Simulation summary

Task: estimate the r2SCAN result for the 17 O atoms (those within 4 Å of the defect) at an O vacancy with one H 2.9 Å away (charge -1; as H on metal; the missing O was bonded to 3 Ga; the metals nearest to the vacant site are Ga at 1.5 Å, Ga at 1.6 Å, Ga at 2.1 Å, Ga at 3.1 Å and Ga at 3.5 Å) in amorphous Ga-Zn mixed oxide with a molar Ga-to-Zn ratio of 5:1 (remark: not checked against measurements; a learned potential made the glass; metals trap two of the electrons; without the cell's charged background, about 0.2 eV higher per unit of positive charge).
Answer: mean O 1s binding energy shift in the initial-state approximation, relative to the same atoms without the defect -0.17 eV

Q: What does rev-vdW-DF2//r²SCAN+rVV10 give for the reaction Hf(CH3COO)2* + F* + CH3COOH(g) → Hf(CH3COO)3* + HF(g) at a top Hf atom (originally bonded to 6 F; already out on the surface, 6.3 Å from its lattice site) on fluorinated monoclinic HfO2(-111), with 18.3 F per nm² (in a rebuilt form of the surface, 1.31 nm² cell) (remark: not checked against measurements; includes a rearrangement of the surface; the last uptake includes an O atom's return to its site; the surface has many rebuilt forms, and lower ones may exist; the surface is metastable, as it has a lower form)?
A: The energy of reaction for ligand uptake is -0.26 eV.

Task: estimate the HSE06 result for Zr on Y's site next to interstitial O in cubic Y2O3 (space group Ia-3) (charge 0, spin 1/2, on the Y site with 6 O at a mean 2.28 Å, about C1 symmetry, nucleus: O with 4 Y at 2.23 to 2.32 Å, 2.82 Å from the atom with the most spin) (remark: this charge is never the stable one).
Answer: isotropic ¹⁷O hyperfine constant A$_{iso}$ -5.48 MHz, electron–nuclear dipolar coupling constant T for ¹⁷O (A∥ = A$_{iso}$ + 2T) -4.60 MHz, C$_{Q}$(¹⁷O) -0.72 MHz, η$_{Q}$ 0.62, spin-up minus spin-down electron count in the atom's Voronoi cell 0.025 electrons and PAW-sphere s spin population of the atom 0.001 electrons

Task: estimate the RPBE on r²SCAN geometries result for W migration by the vacancy mechanism in TiSi2 (space group Cmcm) (on Ti's site, paired with a vacancy of Ti, axes a < c < b) (remark: not checked against measurements).
Answer: solute–vacancy binding enthalpy at 0 K (positive when the pair is bound) 0.26 eV

Q: What does rev-vdW-DF2 on r²SCAN+rVV10 geometries give for the reaction Si-O + HBr → Si-Br + H-O of one molecule with one Si-O bond in normal-density amorphous SiO$_{2}$ generated by bond switching (at one 1.6 Å bond picked as typical, with the attacked Si bonded to 4 O, and the leaving O to 2 Si at an angle of 155° to the bond) (remark: the same calculation in r2SCAN+rVV10 missed its lab check on reaction energies; the glass is a bond-switching model; the attacked bond doesn't fully break)?
A: The ΔE$_{r}$ with respect to the isolated gas molecule and the empty glass host (exothermic if < 0) is 1.45 eV.

Q: What does r²SCAN+rVV10//rev-vdW-DF2 give for Ir(1,5-cyclooctadiene)* → Ir(cyclo[CH$_{2}$CH$_{2}$CHCHCH$_{2}$CHCHCH])* + H* on the Ir(100) surface (cod: 1,5-cyclooctadiene) (remark: the same calculation in rev-vdW-DF2 missed its lab check)?
A: The E$_{a}$ from the adsorbed reactant is 0.98 eV.

Task: estimate the r2SCAN result for an O atom (bonded to 1 In and 2 Ga; 3.82 Å from the defect) at an O vacancy (charge +2; the missing O was bonded to 1 In and 2 Ga; nearest metals In at 2.0 Å, Ga at 2.3 Å, Ga at 2.5 Å, Ga at 3.5 Å and Ga at 3.7 Å) in amorphous mixed oxide of indium, gallium and zinc in the atomic proportions 2:3:1 (remark: such values missed their lab check; a learned potential made the glass; includes a lasting rearrangement of the glass).
Answer: ¹⁷O C_Q 4.75 MHz and asymmetry parameter η of the electric field gradient tensor 0.23

Q: What does HSE06 on r²SCAN geometries give for an O atom (bonded to 1 Ga and 2 Zn; to 1 Ga and 3 Zn without the defect; 3.26 Å from the defect) at interstitial H (charge -1; as H on metal; nearest metals Zn at 1.7 Å, Zn at 1.7 Å, Ga at 2.9 Å, Zn at 3.1 Å and Ga at 3.4 Å) in amorphous mixed oxide of indium, gallium and zinc in the atomic proportions 1:3:6 (remark: such values missed their lab check; a learned potential made the glass; usually not the lowest form at this charge)?
A: The ¹⁷O C_Q is 4.96 MHz.

Q: What does HSE06 on r²SCAN+rVV10 geometries give for Ba-alloyed RP Sr$_{5}$Ti$_{4}$O$_{13}$ (4 Sr → Ba per 2 f.u.) (lowest arrangement found, stress-free, space group Fmm2) (remark: not checked against measurements)?
A: The theoretical E$_{gap}$ is 3.29 eV.

Task: estimate the r²SCAN+rVV10 result for one Si atom on free-standing monolayer H-phase WSe$_{2}$ with the closest cross-face pair of Se vacancies (at the transition state for passing through) (remark: bonds of the sheet break open).
Answer: distance from the midplane of the sheet 0.00 angstrom, Bader charge on Si 0.55 e, site-projected magnetic moment of Si inside its PAW sphere 0.00 μB, distance d(Si–W) from the guest Si to the sheet's closest W 2.33 angstrom, maximum atomic displacement Δr$_{max}$ within the membrane 0.71 angstrom and strain energy of the sheet 4.70 eV

Task: estimate the rev-vdW-DF2 result for an ordered monolayer of the thiol C12H23F3S (R-SH → RS* + H*, R = 12,12,12-trifluorododecyl, H* on a surface anion) on bare monoclinic ZrO2(-111) (2.25 molecules per nm², 1 per cell) (remark: not checked against measurements).
Answer: reaction energy per molecule relative to the uncoated surface and gas-phase molecules (negative = favorable) -2.43 eV and area-normalized reaction energy with respect to the uncoated substrate and the vapor (negative values favorable) -5.5 eV/nm²

Task: estimate the r2SCAN result for Na on Cd's site at the Cd core of the Frank partial of interstitial type in CdTe (space group F-43m) (Burgers vector 1/3⟨111⟩, line along ⟨110⟩, fault plane (111), lowest core structure found, one defect per 18.5 Å of line) (remark: this method missed its lab check in Si; the core shifts or is rebuilt, so it depends on the defects' spacing; includes the potential of a charged line, which depends on the cell).
Answer: binding energy to the dislocation (positive = attractive) at a Fermi level 0.67 eV above the VBM 1.37 eV and binding energy to the dislocation (positive = attractive) at a Fermi level 1.15 eV above the VBM 0.77 eV

Q: What does r²SCAN ΔSCF on r²SCAN+rVV10 geometries give for an F atom (bonded to 2 Hf of the surface) of reacted F2 (split into 2 × F (on Hf)) on surface-fluorinated monoclinic HfO$_{2}$(001) bearing 7.6 bridging fluorine atoms per square nanometer (coverage 0.95 per nm²) (remark: not checked against measurements; one of several forms of this termination; the surface is metastable, as it has a lower form; other products may be lower)?
A: The F 1s BE shift (reference: F attached to F in F$_{2}$ vapor) is -5.59 eV, the initial-state term of ΔE$_{B}$(F 1s) relative to F bonded to F in gaseous F$_{2}$ is -2.77 eV and the ΔBE_final-state(F 1s) relative to F bonded to F in F$_{2}$(g) is -2.82 eV.

Task: estimate the r2SCAN result for a substitutional Te impurity at the As site neighboring a substitutional Si impurity at the As site in GaAs (charge 0, Cs symmetry, local vibrational mode: the highest of 3).
Answer: harmonic vibrational wavenumber 406 1/cm, harmonic wavenumber for a supercell of 64 lattice sites with single-k-point sampling 410 1/cm and harmonic frequency with the defect's ²⁸Si replaced by ³⁰Si 395 1/cm

Task: estimate the r2SCAN result for an O atom (neighbours Ga at 1.85 Å (which has 4 O), Ga at 1.92 Å (4 O), Zn at 1.95 Å (3 O); 1.98 Å from the defect) at an O vacancy (charge +2; the missing O was bonded to 2 Ga and 1 Zn; nearest metals Ga at 2.3 Å, Zn at 2.3 Å, Ga at 2.4 Å, Ga at 3.1 Å and Ga at 3.4 Å) in amorphous Ga-Zn mixed oxide with a molar Ga-to-Zn ratio of 2:1 (remark: not checked against measurements; a learned potential made the glass; without the cell's charged background, about 0.2 eV higher per unit of positive charge; with the core hole its sign may differ).
Answer: ΔE$_{B}$(O 1s, initial state) with respect to the pristine-film O average 0.49 eV and defect-induced initial-state shift in the O 1s binding energy of the same atom 1.12 eV

Task: estimate the rev-vdW-DF2 result for a bilayer of H-WSeTe (Te-W-Se from the bottom) on H-WSeTe (Se-W-Te from the bottom) in AbA AbA stacking (sites lettered from the bottom, anions in capitals) (remark: not checked against measurements; sensitive to the choice of valence shells).
Answer: energy relative to AbA BcB stacking 74.72 meV per unit cell and vertical distance between the nearest atomic planes of adjacent layers 4.182 angstrom

Q: What does r2SCAN give for a Ga atom (bonded to 4 O; 3.54 Å from the defect) at an O vacancy (charge +2; the missing O was bonded to 1 In and 2 Ga; nearest metals Ga at 2.0 Å, Ga at 2.1 Å, In at 2.2 Å, Ga at 3.3 Å and Ga at 3.5 Å) in amorphous In-Ga mixed oxide with a molar In-to-Ga ratio of 1:2 (remark: not checked against measurements; a learned potential made the glass; without the cell's charged background, about 0.2 eV higher per unit of positive charge; with the core hole its sign may differ)?
A: The ΔE$_{B}$(Ga 1s, initial state) with respect to the pristine-film Ga average is 0.45 eV and the defect-induced initial-state shift in the Ga 1s binding energy of the same atom is 0.57 eV.

Q: What does r²SCAN+rVV10 on rev-vdW-DF2 geometries give for an ordered monolayer of the carboxylic acid C8H8O2 (R-COOH → RCOO* + ½ H2, R = benzyl) on Ru(0001) (clean surface) (3.97 molecules per nm², 2 per cell) (remark: this kind of calculation missed its lab check; such changes were mostly too negative)?
A: The WF shift vs. uncoated substrate is -1.33 eV.

Task: estimate the r2SCAN result for a substitutional Fe impurity at the C site in 3C-SiC (space group F-43m) (charge +3, 3 unpaired electrons, Fe relaxed off the site, like an interstitial beside a vacancy).
Answer: Fe displacement from the ideal lattice site 1.54 angstrom

Q: What does G0W0@ωB97X-D3(BJ)//ωB97X-D3(BJ) give for gaseous W(CO)3(PH3) (name: tricarbonyl(phosphine)tungsten) (remark: not checked against measurements)?
A: The binding energy of occupied level 7 counted down from the HOMO, degenerate levels counted once is 14.3 eV, the binding energy of occupied level 8 counted down from the HOMO, degenerate levels counted once is 14.6 eV, the binding energy of occupied level 9 counted down from the HOMO, degenerate levels counted once is 14.7 eV, the binding energy of occupied level 10 counted down from the HOMO, degenerate levels counted once is 15.0 eV, the binding energy of occupied level 11 counted down from the HOMO, degenerate levels counted once is 15.0 eV and the binding energy of occupied level 12 counted down from the HOMO, degenerate levels counted once is 17.6 eV.

Q: What does LAK on r²SCAN geometries give for a Zn atom (bonded to 3 O and 1 H; to 3 O without the defect; 2.00 Å from the defect) at interstitial H (charge -1; as H on metal; nearest metals Zn at 1.8 Å, In at 2.0 Å, Zn at 2.0 Å, Ga at 3.1 Å and Zn at 3.6 Å) in amorphous mixed oxide of indium, gallium and zinc in the atomic proportions 1:3:2 (remark: such values missed their lab check; a learned potential made the glass; usually not the lowest form at this charge; includes a lasting rearrangement of the glass)?
A: The ⁶⁷Zn NMR quadrupolar coupling parameter C_Q is -43.0 MHz.

Task: estimate the r²SCAN on r²SCAN+rVV10 geometries result for a C atom (bonded to H, N and C; one of 2 alike) of intact adsorbed pyridine on bare zinc-blende ZnS(110) (coverage 0.82 per nm²) (remark: less sure, as electrons probably drifted into a level that the hole pulls down).
Answer: atoms-in-molecules (AIM) charge on C with the core vacancy present and its charge counted -0.70 e and adsorbate Bader electron gain in the core-hole state (overstates charge transfer) 0.21

Q: What does RPBE-D3//r²SCAN+rVV10 give for CoCp(CO)2 adsorbed on bare wurtzite ZnO(10-10) (coverage 0.75 per nm², intact) (remark: not checked against measurements)?
A: The E$_{ads}$ (negative for stable adsorption) is -1.59 eV.

Q: What does transition-state theory on PBEsol give for a single Fe adatom at an A step (with a square microfacet) of Hf(0001) (remark: the same calculation in r2SCAN+rVV10 missed its lab check on barriers; functionals disagree on its spin; the prefactor is assumed, and may be tenfold off)?
A: The interlayer mass-transport rate per path, hopping mechanism, downward, at 25 °C is 1.6e+06 s⁻¹, the interlayer mass-transport rate per path, hopping mechanism, downward, at 100 °C is 3.5e+07 s⁻¹, the interlayer mass-transport rate per path, hopping mechanism, downward, at 250 °C is 1.2e+09 s⁻¹ and the interlayer mass-transport rate per path, hopping mechanism, downward, at 400 °C is 8.3e+09 s⁻¹.

Task: estimate the r²SCAN on r²SCAN+rVV10 geometries result for a proton sitting on O at a 180° domain wall on (110) of tetragonal PbTiO$_{3}$ (with a and b clamped to SrTiO3, charge +1, defect at (0.5, 0.5, 0) of the non-polar parent's cell, one defect per 91 Å² of wall) (remark: not checked against measurements; uncorrected for its images' field, which can attract the wall).
Answer: energy barrier for the domain wall to step through the defect in the easier direction 0.050 eV, energy barrier for the domain wall to step through the defect in the harder direction 0.052 eV, overall DW propagation barrier across the defect site (easier direction) 0.531 eV and overall energy barrier for the domain wall to pass the defect, harder direction 0.532 eV

Q: What does r²SCAN on a learned potential's geometries give for an excess oxygen atom in a-Ru$_{50}$Ti$_{50}$ (mean over cells) (remark: a learned potential made the glass; too high, as those sites weren't relaxed in DFT)?
A: The median relative energy of the remaining sites above the ground-state site is 1.79 eV.

Q: What does r2SCAN give for an O atom (bonded to 2 In and 1 Ga; 2.82 Å from the defect) at an O vacancy (charge +2; the missing O was bonded to 3 In; nearest metals In at 2.2 Å, In at 2.3 Å, In at 2.4 Å, Ga at 3.6 Å and Ga at 3.8 Å) in amorphous In-Ga mixed oxide with a molar In-to-Ga ratio of 3:1 (remark: not checked against measurements; a learned potential made the glass; includes a lasting rearrangement of the glass; without the cell's charged background, about 0.2 eV higher per unit of positive charge; with the core hole its sign may differ)?
A: The ΔE$_{B}$(O 1s, initial state) with respect to the pristine-film O average is 0.30 eV and the defect-induced initial-state shift in the O 1s binding energy of the same atom is 0.43 eV.

Task: estimate the LAK on r²SCAN+rVV10 geometries result for 2H-MoS$_{2}$ (P63/mmc) with a substitutional Sb_S density of 3.7×10²⁰ cm⁻³ (1% of the S sublattice) (bulk layered crystal, periodic array of neutral dopants, at the undoped r2SCAN+rVV10 lattice, no spin-orbit coupling) (remark: not checked against measurements).
Answer: relative band velocity at E$_{F}$ (doped/undoped, with the dopant-array band-folding correction) 0.92, unfolded spectral weight at the Fermi wave vector k$_{F}$ 88 %, Sb character of the band at the Fermi surface 3.8 % and wavefunction weight of the undoped band on the replaced atom at k$_{F}$ 0.3 %

Q: What does HSE06 give for a substitutional Y impurity at the Zr site neighboring a substitutional P impurity at the Si site in zircon (ZrSiO$_{4}$) (charge +1, spin 1/2, about Cs symmetry, nucleus: Si with 4 O at 1.59 to 1.69 Å, 1.69 Å from the atom with the most spin)?
A: The spin-up minus spin-down electron count in the atom's Voronoi cell is -0.015 electrons, the PAW-sphere s spin population of the atom is -0.003 electrons, the local p-channel spin population (PAW-sphere projection) is -0.010 electrons and the atomic d spin population ρ$_{d}$ (PAW sphere) is -0.004 electrons.

Q: What does TASK give for Al$_{2}$O$_{3}$/GaN(0001) interface with a nearby oxygen vacancy (4.8 Å into the amorphous Al2O3 from interface 1, the Ga face, (0001), of GaN against Al2O3) (remark: one site in one model; includes a wider rearrangement of the stack; the defect moves or rebonds away from this site; a lower structure may be missing; the same calculation in HSE06 missed its lab check)?
A: The (+2/0) charge transition level above the VBM of GaN is 2.54 eV.

Q: What does TASK give for interstitial C near the interface of Al2O3 on 4H-SiC(0001) (0.6 Å into the amorphous Al2O3 from interface 2, the C face, (000-1), of 4H-SiC against Al2O3, bonded to 1 C + 1 O at charge +2, bonded to 1 Al + 1 C + 1 O at charge -4) (remark: one site in one model; includes a wider rearrangement of the stack; the same calculation in HSE06 missed its lab check)?
A: The effective correlation energy U for defect charge q = +1 is -2.58 eV and the effective correlation energy U for defect charge q = 0 is 4.76 eV.

Q: What does B3LYP-D4/C-PCM give for the first intermediate along the reaction coordinate for breaking the Si-N bond of SiF$_{3}$-NHSiH$_{3}$ (a cluster representing silicon nitride) with HF$_{2}$⁻ in aqueous medium (4 further explicit waters, etchant at 1 mol/L, associative path; at this point: adduct)?
A: The length of the Si–N bond to the leaving group is 1.730 angstrom.